Calculations on interstitial Li in zinc-blende InSb (space group F-43m) (in the growth that favours it most, with chemical potentials relative to the elements of -0.84 eV for Li) with r2SCAN+rVV10 with HSE06 band edges + a hydrogenic model with r2SCAN's band mass (remark: an unsure finite-size correction; a lower state may be missing; not checked against measurements) yield a formation energy at the VBM for charge state 0 of 0.05 eV. Calculations on Mg on Sn's site in rutile SnO2 (space group P42/mnm) (net spin 3 μB at charge +1 and 2 μB at charge 0) with HISS (remark: the same atoms are lower as another defect; the spin is unsure; from an extrapolated curve; such barriers missed their lab check, and real ones can be far lower) yield a classical electron-capture energy barrier from the crossing of the configuration-coordinate curves, initial charge +1 of 0.48 eV. With LAK on r2SCAN geometries, we obtain for an O atom (neighbours Ga at 1.86 Å (which has 4 O), Ga at 1.88 Å (4 O), Ga at 1.92 Å (2 O); 2.72 Å from the defect) at an O vacancy with one H 2.1 Å away (charge 0; as H on metal; the missing O was bonded to 2 Ga; the metals nearest to the vacant site are Ga at 1.2 Å, Ga at 2.2 Å, Ga at 3.2 Å, Ga at 3.5 Å and Ga at 3.5 Å) in glassy Ga2O3 (remark: a learned potential made the glass; this form is never the stable one in HSE06) a s-orbital spin population in the atom's PAW sphere of 0.006 electrons and a p-electron spin moment of the atom within its PAW sphere of 0.026 electrons. Calculations on the metathesis reaction WH3(O)Cl + BH3 → WH4(O) + BH2Cl in the gas phase with ωB97M-V//ωB97X-D3(BJ) (remark: not checked against measurements) yield an enthalpy of reaction at 298 K of 92.9 kJ mol⁻¹, a ΔG_rxn (100 °C, 1 bar) of 86.4 kJ mol⁻¹, a ΔG_rxn (200 °C, 1 bar) of 84.8 kJ mol⁻¹, a ΔG_rxn (300 °C, 1 bar) of 83.2 kJ mol⁻¹ and a ΔG_rxn (400 °C, 1 bar) of 81.6 kJ mol⁻¹. With r2SCAN on r2SCAN+rVV10 geometries, we obtain for an O atom (bonded to C, and to Zr of the surface) of intact adsorbed tBuCOOH on hydroxylated monoclinic ZrO2(-111), with 4.5 bridging OH per nm² (coverage 0.75 per nm²) (remark: at best metastable, as a reacted form is lower) a ground-state QTAIM charge of O of -1.27 e, a Bader charge of O with the core hole (hole charge included) of -0.73 e and an extra electrons in the adsorbate's Bader volumes with the core hole relative to the ground state (overestimate of charge transfer) of 0.13. Calculations on C on B's site next to a vacancy of B in h-BN (space group P63/mmc) (at the measured lattice, charge -1, spin 1/2, about Cs symmetry, nucleus: B with 3 N at 1.38 to 1.47 Å, 2.86 Å from the atom with the most spin) with r2SCAN on HSE06 geometries (remark: in a test radical the isotropic part was over 25% off the all-electron value) yield a ¹¹B isotropic HFCC of -11.8 MHz and an axial part b of the boron-11 hyperfine tensor (where A∥ = a + 2b) of 3.18 MHz. With r2SCAN, we obtain for an O vacancy with 2 N in place of 2 O beside it near the interface of Al2O3 on Al0.25Ga0.75N(0001) (depth 0.8 Å in a-Al2O3 from interface 1 with the Ga face (0001) of Al0.25Ga0.75N) (remark: one site in one model; one charge is only metastable; the same calculation in HSE06 missed its lab check) an ε(0/-1) − E_VBM, Al0.25Ga0.75N of 2.93 eV, an ε(0/-2) − E_VBM, Al0.25Ga0.75N of 2.92 eV and an ε(-1/-2) − E_VBM, Al0.25Ga0.75N of 2.91 eV. Calculations on Sn on Ge's site next to a vacancy of Si in zinc-blende SiGe (space group F-43m) (an ordered alloy, charge +1, spin 1/2, about Cs symmetry, nucleus: Ge with 3 Si at 2.40 to 2.44 Å, 3.86 Å from the atom with the most spin, mean of 2 alike) with DD-PBE0 on HSE06 geometries (remark: sensitive to the k-mesh) yield a spin density integrated over the atom's Voronoi cell of 0.060 electrons. Calculations on a Cl atom (bonded to Mo; one of 2 alike) of intact adsorbed MoOCl4 on Ir(111), with a quarter layer of O in fcc hollows (2×2) (coverage 0.98 per nm²) with RPBE ΔSCF on r2SCAN+rVV10 geometries (remark: not checked against measurements; at best metastable, as a reacted form is lower) yield a ΔBE(Cl 2p3/2) vs. Cl bonded to Mo in MoOCl4(g) (adsorbate-free surface work function Φ added) of -2.78 eV. Calculations on an In atom (bonded to 4 O at 2.03 to 2.17 Å; 3.7 Å from the defect's centre; 0.5 Å into the amorphous InGaZnO4 from the interface) at an O vacancy with added N (charge +5; 3.5 Å into the amorphous InGaZnO4 from the interface) in a stack of all-amorphous Al2O3-on-InGaZnO4 stack with HSE06 (remark: one small model of the interface; includes a wider rearrangement of the stack; an unsure alignment; atoms move off their sites; the defect has rebonded away from its first site) yield a ground-state IAO charge of In of 1.28 e. Calculations on an O atom (neighbours Ga at 1.85 Å (which has 4 O), Zn at 2.04 Å (4 O), In at 2.11 Å (5 O), Zn at 2.26 Å (4 O); 3.52 Å from the defect) at an O vacancy (charge +2; the missing O was bonded to 1 In, 1 Ga and 1 Zn; nearest metals Ga at 1.8 Å, Zn at 2.1 Å, In at 2.4 Å, Zn at 3.3 Å and In at 3.4 Å) in amorphous 5:1:3 indium-gallium-zinc oxide with r2SCAN (remark: not checked against measurements; a learned potential made the glass; without the cell's charged background, about 0.2 eV higher per unit of positive charge; with the core hole its sign may differ) yield an initial-state O 1s core-level binding energy shift relative to the O average in the defect-free film of 0.36 eV and a defect-induced initial-state shift in the O 1s binding energy of the same atom of 0.34 eV. With PBEsol ΔSCF on HSE06 geometries, we obtain for an O atom (bonded to 4 In at 2.08 to 2.31 Å; 2.1 Å from the defect's centre; 3.2 Å into the amorphous In2O3 from the interface) at an O vacancy (charge +2; 1.3 Å into the amorphous In2O3 from the interface) in a stack of all-amorphous HfO2-on-In2O3 stack (remark: atoms' shifts narrowly missed their lab check; one small model of the interface; includes a wider rearrangement of the stack) an O 1s BE shift (reference: mean peak position inside the amorphous In2O3, defect absent) of 0.22 eV, an O 1s initial-state shift with respect to the average binding energy in the interior of the amorphous In2O3 without the defect of 0.29 eV and a total minus initial-state O 1s BE shift, both measured from the mean line inside the amorphous In2O3 with the defect absent of -0.07 eV. With r2SCAN on r2SCAN+rVV10 geometries, we obtain for a surface Hf atom (bonded to 6 O; 0.8 Å below the adsorbate-free surface's top heavy atom) beside intact adsorbed B2H6 on clean (001)-oriented monoclinic HfO2 surface (adsorption density 0.95 nm⁻²) (remark: the surface is metastable, as it has a lower form; at best metastable, as a reacted form is lower; a bond of the surface opens) a ground-state QTAIM charge of Hf of 2.65 e and a Bader charge of Hf with the core hole (hole charge included) of 2.78 e. With HSE06-D3(BJ)//r2SCAN+rVV10, we obtain for the reaction In* + 3 F* + Htfac(g) → In vacancy + InF2(tfac)(g) + HF(g) (tfac = trifluoroacetylacetonate) at a top In atom (originally bonded to 6 F) on InF3(01-12) surface (surface unit cell of 1.17 nm²) (remark: r2SCAN+rVV10 missed its lab check on which materials etch) a total reaction energy per atom removed of 4.03 eV. Calculations on a gain peak (mostly the umbrella of CH3 bonded to C) in the infrared difference spectrum (after less before, reacting groups only, field normal to the surface, 20 cm-1 line width) of the step N-H* + Mo(NtBu)2(NMe2)2 → N-Mo(NtBu)2(NMe2)* + HNMe2 on β-Si3N4(0001) with 6.0 NH2 and 6.0 NH per nm² (1.5 nm² cell) with r2SCAN+rVV10 (remark: such values missed their lab check in r2SCAN+rVV10; the product may have lower forms) yield a harmonic vibrational wavenumber ν̃ of 1368 cm⁻¹. With r2SCAN+rVV10 on rev-vdW-DF2 geometries, we obtain for an ordered monolayer of the amine C6H7N (R-NH2 → RNH2*, R = phenyl) on bare Pt(111) (3.75 molecules per nm², 1 per cell) (remark: this kind of calculation missed its lab check; such changes were mostly too negative) an overlayer-induced change in work function ΔW of -2.72 eV. Calculations on thermal ALD of Ni on Ni(111) from NiCl2, then CH3OH (doses: 10 Pa for 2 s then 100 Pa for 10 s, with 5 s purges) with a mean-field microkinetic model on rev-vdW-DF2 (worse than guessing on published processes) (remark: this model missed its lab check; growth may be false or begin too cold, as the functionals may put it too far downhill; may miss an oxide, with no Hubbard U; no growth of Ni, with solid NiCl2 favoured; growth may be false, as a reactant would probably just condense) yield a net number of Ni atoms deposited per unit area per cycle at 200 °C of 0.00 atoms/nm². Calculations on an Ti atom dissolved interstitially in amorphous Si3N4 (q = +2 e, Fermi level in mid-gap, arithmetic mean over the global-minimum sites of the cells) with DD-PBE0 on r2SCAN geometries (remark: not checked against measurements; a learned potential made the glass; the guest binds to a flaw of the glass in some cells; charge or spin leaves the guest in some cells; this method may prefer other sites) yield an E_sol (ref. free Ti atom) of -4.43 eV. Calculations on a C atom (bonded to 3 H and Zn) of intact adsorbed ZnMe2 on bare Mo(110) (coverage 0.89 per nm²) with r2SCAN ΔSCF on r2SCAN+rVV10 geometries (remark: its lab check passed, but had no case like this; at best metastable, as a reacted form is lower) yield a C 1s core-level binding energy relative to E_F (calibrated against one experimental peak) of 283.25 eV. With HSE06 on r2SCAN geometries, we obtain for H interstitial at the 90° Shockley partial dislocation in Si (space group Fd-3m) (Burgers vector 1/6⟨112⟩, line along ⟨110⟩, glide plane (111), core structure: glide set, with the single-period reconstruction, one defect per 15.4 Å of line) (remark: the same calculation in r2SCAN missed its lab check; the clean core has a lower form, which was corrected for) a defect–dislocation interaction energy at E_F = E_g/2 above the VBM, attraction counted as positive, charge 0 at the core and +1 in bulk of 0.62 eV, a dislocation binding energy of the defect with charge +1, positive if attractive of 0.43 eV and a dislocation binding energy of the defect with charge -1, positive if attractive of 0.90 eV. With PBEsol ΔSCF on r2SCAN+rVV10 geometries, we obtain for a C atom (in C2H6Al; bonded to 3 H and Al; C-Al 1.96 Å) of reacted AlMe3 (split into C2H6Al (on O) and CH3 (on Zn)) on hydroxyl-terminated wurtzite ZnO(0001) with bridging OH at a surface density of 5.6 nm⁻² (adsorption density 0.92 nm⁻²) (remark: not checked against measurements; the slab has an unscreened polarization field; other products may be lower) a C 1s BE shift from the vapor-phase AlMe3 value for C with bonds to 3 H and Al of -2.96 eV. With rev-vdW-DF2, we obtain for Co_4 cluster on α-cristobalite SiO2(101) functionalized with Cl at 4.9 per nm² (most stable configuration found, no reaction with the surface) (remark: the same calculation in r2SCAN+rVV10 missed its lab check; may include a change of the surface itself; a lower flat form between the capping groups may have been missed; a much lower form may have been missed; rests on an intact structure that is metastable against reacting with the surface; the flat form may be barely stable, or a saddle) a ΔE per atom relative to bulk metal of 2.77 eV, an average binding energy per atom of the supported cluster, free-atom reference (positive = bound) of 2.40 eV and an energy required to break up into separate 2- and 2-atom clusters on the surface of 3.27 eV. Calculations on Ti(CH3)(NH2)Cl2 + NH3 → Ti(CH3)(NH2)2Cl + HCl (gas-phase protonolysis) with CCSD(T)//ωB97X-D3(BJ) (remark: the same calculation in ωB97M-V missed its lab check on transition metals' reaction enthalpies) yield an enthalpy of reaction at 298 K of 82.3 kJ mol⁻¹. Calculations on a Si dangling bond (backed by two N and one O) with As in place of the Si near the interface of Si4O5N2 on Si(001) (1.9 Å into the amorphous Si4O5N2 from interface 1) with HSE06 (remark: one site in one model; this method missed its lab check) yield an isotropic part of the 75As hyperfine tensor at the atom with the largest spin, charge state -1 of 287.4 MHz.